| crystal | symmetry | system | theory | remark | top zone-centre optical mode [cm-1] |
|---|---|---|---|---|---|
| ordered Ga0.5Al0.5N | #8 | under uniaxial strain of +1.5% in the [100] direction | PBEsol | without LO-TO splitting | 694 |